Simulation summary

compound	symmetry	method	remark	total magnetic moment per atom [μ_B/atom]
raspite (PbWO₄)	-	r²SCAN	-	0.00
tetragonal Cs₂HgGe₄Te₈	I4̄2m	r2SCAN+rVV10	-	0.00
cubic Dy₂CdTe₄	Fd3̄m	r2SCAN+rVV10	4f moments left out	0.00
orthorhombic Sc₃Hf₆Ir₆PdPt₂Bi₃Sb₆	Imm2	r²SCAN	-	0.00
Ca6GeO8	Fm-3m	r2SCANh	-	0.00
BaIn2O3	P6322	r²SCAN	-	0.00
tetragonal PtZn₂Si	I4̄2d	r2SCANh	-	0.00
tetragonal Cu₂MgGeTe₄	I4̄2m	HSE	-	0.00
V6PtZn	Pm-3	r²SCAN	-	0.00
orthorhombic Ga₂Se₅	Pnn2	r2SCAN+rVV10	-	0.00
cubic LiHoS₂	Fd3̄m	r2SCAN+rVV10	4f moments left out	0.00
HgSb2	Pna21	r²SCAN	-	0.00
tetragonal YTaPt₂Sn₂	I4̄2d	r²SCAN	-	0.00
cubic LiMgPt	F4̄3m	r²SCAN	-	0.00
triclinic HgBe₅I₁₂	P1	r²SCAN	-	0.00
trigonal Mg₁₂S₂₃	P3	HSE	-	0.00
orthorhombic Li₂SiS₃	Imm2	HSE	-	0.00
Y4C3Br4	P-1	r2SCAN+D4	-	0.00
shcherbinaite (V₂O₅)	-	r2SCAN+D4	-	0.00
rhombohedral CaHg₂O₂	R3̄m	r²SCAN	-	0.00
In4GeS8	F-43m	r2SCAN+rVV10	-	0.00
orthorhombic CaRhIr	Cmcm	r²SCAN	-	0.00
Sc2NbN3	P-3m1	r²SCAN	-	0.00
YNiZnSi2	I-4m2	GGA-PBEsol	-	0.00
orthorhombic BaIr₂B₂	Fddd	r²SCAN	-	0.00
orthorhombic LaP₅O₁₄	-	r²SCAN	-	0.00
trigonal MgCrTe₂	P3̄m1	r²SCAN	-	1.00
Ca2Hf3Ti3O14	C2/c	r²SCAN	-	0.00
Fe5AlS8	F-43m	GGA-PBEsol	-	0.00
Na6Ti7O14	R-3	r²SCAN	-	0.00
cubic ZrRhAs	F4̄3m	r²SCAN	-	0.00
cubic LiNbTcBi	F4̄3m	r2SCANh	-	0.00